{"formula": "orthorhombic TiSiO4", "sg": "No. 65", "xc": "LDA", "atomic volume [Å^3/atom]": 8.9}
{"formula": "Ir3Ge7-type Mo3Sb7", "case": "+1.5% axial strain in the [111] direction", "xc": "PET-OMAD-S (machine-learned potential)", "atomic volume [Å^3/atom]": 21.6}